Simulation summary

r2SCAN on r2SCAN+rVV10 geometries predicts that an Al atom (in AlCl2; bonded to 2 Cl, and to 3 O of the surface) of the adsorbed product of the step O-H* + AlCl3 → O-AlCl2* + HCl on (0001)-oriented α-Al₂O₃ with its surface hydroxylated to 15.3 bridging OH per nm² (coverage 0.73 per nm²) (remark: the product may have lower forms) has a net Bader charge of the aluminum atom in the ground state of 2.47 e, a Bader charge of Al with the core hole (hole charge included) of 2.76 e and a Bader electrons gained by the adsorbate upon core-hole creation (overestimates the charge transfer) of 0.35.

r2SCAN+rVV10 predicts that the etch step *Ga + *OH + HF(g) → *Ga-F + H2O(g) (HF turning OH into H2O) on OH/H₂O-terminated GaN(0001) (3:1 ratio, one ligand on every top Ga) (1.05 nm² cell) (remark: not checked against measurements; a higher saddle may lie on the way; the polar slab has an unscreened field; the saddle covers only a later part of the step; the saddle covers only part of the step; the surface is metastable, as it has a lower form) has an activation energy of the reverse reaction, measured from the adsorbed products of 0.14 eV.

HSE06 on r2SCAN+rVV10 geometries gives an antipolar Pbca ZrO₂ (100) slab in vacuum (6 cation layers) (indexed on a 10.1 × 5.3 × 5.1 Å cell, with 2 × (O replaced by NH) on each face per 27 Å² cell) (remark: not checked against measurements; sensitive to the arrangement of H) a magnitude of the vacuum potential step across the slab of 0.00 eV and a ΔIP vs. bare film (bulk VBM reference, mean of both surfaces) of -1.54 eV.

optB88-vdW//rev-vdW-DF2 gives the reaction CCO* → C2* + O* on Ru(0001) precovered with 13.8 O per nm² (1.02 nm² cell) (remark: the same calculation in rev-vdW-DF2 missed its lab check on clean surfaces' barriers) a reaction barrier measured from the adsorbed reactant of 4.47 eV, an Ea,rev (from separately adsorbed products) of 0.76 eV and a transition-state energy relative to that on the clean surface, both referenced to the gas phase of 4.15 eV.

PBEsol on HSE06 geometries gives the (F_O–v_Si) defect complex in sinoite (Si₂N₂O) (charge -1, spin 1, about C1 symmetry, nucleus: N with 2 Si at 1.64 to 1.65 Å, 3.1 Å from the atom with the most spin) an a_iso(¹⁴N) of 28.0 MHz, an axial part b of the ¹⁴N hyperfine interaction (A∥ = a_iso + 2b) of 5.61 MHz, an e²Qq/h (¹⁴N) of -2.13 MHz and a N↑ − N↓ in the atom's Voronoi cell of 0.262 electrons.

r²SCAN gives an H atom (neighbours Ga at 1.59 Å (which has 3 O), Zn at 2.03 Å (3 O); nearest O at 2.82 and 2.86 Å) at an O vacancy holding two H (charge +2; as one H on metal and a hydroxyl; the missing O was bonded to 2 Ga and 1 Zn; nearest metals Ga at 1.8 Å, Zn at 2.0 Å, Ga at 2.7 Å, Zn at 3.1 Å and Zn at 3.6 Å) in InGaZnO₄ (amorphous, low density, 5.24 g/cm³) (remark: such values missed their lab check, which had only other elements; a learned potential made the glass) a C_Q (e²qQ/h) of ²H of 0.072 MHz and an EFG asymmetry parameter η of 0.16.

ωB97X-D3(BJ) predicts that gaseous Ru(CO)3(py)⁻ (doublet, anion of: tricarbonyl(pyridine)ruthenium) has a Hirshfeld spin population on the pyridine ligand of 0.85.

GGA-PBEsol predicts that an anatase TiO₂ supercell of 8 formula units with 1 La and 1 Sb substituting for Ti (lowest arrangement found, stress-free, space group P1, the ideal anatase cell's axes a ≤ b, single domain at 0 K and fixed strain) (remark: the same calculation in r2SCAN+rVV10 missed its lab check; seems to include a switch that may be irreversible; the cell is polar, so this may be a frozen ferroelectric's response) has a large-signal εr (E ∥ b, ±1 MV/cm) of 74.9, a b-axis induced polarization at E = 1 MV/cm (stiffer bias polarity) of 3.94 μC/cm², an energy stored per unit volume in a 1 MV/cm field along the stiffer of the ±b directions of 1.78 J/cm³, an induced polarisation along the b axis at 1 MV/cm (softer polarity) of 9.14 μC/cm² and a stored energy density at 1 MV/cm along the b axis for the softer field polarity of 2.69 J/cm³.

r2SCAN + T-matrix and Boltzmann transport predicts that P on Be's site in wurtzite BeO in P63mc (charge +3, no free-carrier scattering, 1e20 defects/cm³, averaged over directions) (remark: this method missed its lab check on dopants that give free carriers; the defect's scattering is probably a little low) has a lattice thermal conductivity at 300 K with a boundary scattering length of 20 nm of 36.7 W m⁻¹ K⁻¹, a lattice thermal conductivity at 300 K with a boundary scattering length of 100 nm of 69.1 W m⁻¹ K⁻¹ and a lattice thermal conductivity at 300 K with a boundary scattering length of 1000 nm of 109 W m⁻¹ K⁻¹.

RPBE ΔSCF on r2SCAN+rVV10 geometries gives a Mo atom (in ClMoO2; bonded to 2 O and Cl, and to N and Ti of the surface) of the adsorbed product of the step MoO2Cl2 → MoO2Cl* + Cl* on clean TiN(100) slab (coverage 0.86 per nm²) (remark: its lab check passed, but had no case like this; its calibration, in a metal, may not carry over; the product may have lower forms; less sure for a transition metal in a compound) a Mo 3d5/2 BE (vs. EF, one-point calibration to experiment) of 228.94 eV.

HSE06-D3(BJ)//r2SCAN+rVV10 gives amorphous-phase AlF₃ (1.39 nm² cell) (remark: one site of one small amorphous model) a VBM position of the slab on the absolute vacuum scale of -10.57 eV and a LUMO energy of the slab with respect to the vacuum level of -2.63 eV.

ωB97M-V/SMD//B3LYP-D4 gives the reaction HF + SiF₂(OH)(CH₂SiH₃) → SiH₃(CH₃) + SiF₃(OH) in aqueous solution (undissociated molecules at 1 mol/L in pure water, no explicit solvent) (remark: checked against only a few measurements; the continuum hydrates HF too weakly) a free-energy change ΔG from reactants to products at 25 °C of -108.7 kJ mol⁻¹ and a reaction electronic energy of -102.4 kJ mol⁻¹.